Simulation summary

β-Si3N4 (P63/m), P on Si's site next to Ti on Si's site, charge +1, atom: N with 1 P at 1.62 Å, 1 Si at 1.75 Å and 1 Ti at 1.94 Å, 1.6 Å from the defect by PBEsol ΔSCF on r2SCAN geometries (remark: such values missed their lab check) -> N 1s XPS chemical shift vs. the equivalent site in the defect-free crystal 0.64 eV, N 1s core-level binding energy shift relative to the average over N sites in the perfect crystal 0.73 eV
AlN, interstitial nitrogen paired with a zirconium dopant on an aluminum site, charge -2, atom: N with 5 Al at 1.94 to 2.05 Å, 1 Zr at 2.12 Å and 3 N at 2.28 to 2.31 Å, part of the defect by PBEsol ΔSCF on r2SCAN geometries (remark: such values missed their lab check) -> N 1s core-level binding energy shift from the defect-free crystal -2.89 eV
SiO<sub>2</sub> over Si<sub>3</sub>N<sub>4</sub>, N atom (bonded to 2 Si at 1.67 to 1.73 Å and 1 Al at 1.85 Å; bonded to the added Al; 2.9 Å into the amorphous Si3N4 from the interface) at a Si dangling bond (backed by three N) with Al in place of the Si (charge -3; spin moment 1 μB; 2.1 Å into the amorphous Si3N4 from the interface) in a stack by HSE06 ΔSCF (remark: atoms' shifts narrowly missed their lab check; one small model of the interface; the mean of any spin-split line) -> N 1s core-level shift with respect to the mean binding energy in the interior of a-Si<sub>3</sub>N<sub>4</sub> without the defect -2.87 eV
clean (-111)-oriented monoclinic HfO<sub>2</sub> surface, N atom (in C4H10N; bonded to 2 C, and to Hf of the surface) of the adsorbed product of the step SiH2(NEt2)2 → SiH2(NEt2)* + NEt2*, coverage 0.76 per nm² by r2SCAN ΔSCF on r2SCAN+rVV10 geometries (remark: not checked against measurements; the product may have lower forms) -> N 1s CLS vs. N bonded to 2 C and Si in gaseous SiH2[N(C2H5)2]2 -1.63 eV, initial-state part of the N 1s shift (relative to N bonded to 2 C and Si in gaseous SiH2(NEt2)2) -0.13 eV, final-state (screening) part of the N 1s shift (relative to N bonded to 2 C and Si in gaseous SiH2(NEt2)2) -1.50 eV
α-cristobalite SiO<sub>2</sub>(101) slab with single (Q3) silanols at a coverage of 4.9 nm⁻², N atom (in a molecule with no bond to the surface; bonded to 2 C and Zr; accepting an H bond from O; one of 3 alike) of intact adsorbed ZrCp(NMe2)3, coverage 0.61 per nm² by HSE06 ΔSCF on r2SCAN+rVV10 geometries (remark: not checked against measurements; at best metastable, as a reacted form is lower) -> N 1s core-level shift (CLS) vs. gas-phase CpZr(NMe2)3 N bonded to 2 C and Zr, mean of 3 alike atoms 0.83 eV
GaN, scandium dopant on a gallium site, charge 0, atom: N with 3 Ga at 1.93 to 1.94 Å and 1 Sc at 2.06 Å, 2.1 Å from the defect by PBEsol ΔSCF on r2SCAN geometries (remark: such values missed their lab check) -> N 1s core-level binding energy shift from the defect-free crystal -0.40 eV
monoclinic ZrO<sub>2</sub> (P2<sub>1</sub>/c), nitrogen dopant on an oxygen site paired with a germanium dopant on a zirconium site, charge +1, on the O site with 3 Zr at 2.05 to 2.16 Å, atom: N with 1 O at 1.49 Å, 1 Ge at 1.88 Å and 2 Zr at 2.26 to 2.44 Å, part of the defect by r2SCAN ΔSCF (remark: such values missed their lab check) -> ΔE<sub>B</sub>(N 1s) relative to N_O (q = -1) 3.46 eV, initial-state contribution to the N 1s core-level shift relative to substitutional N on the O site in charge state -1 3.15 eV, final-state screening term in ΔE<sub>B</sub>(N 1s) relative to N_O(q = -1) 0.31 eV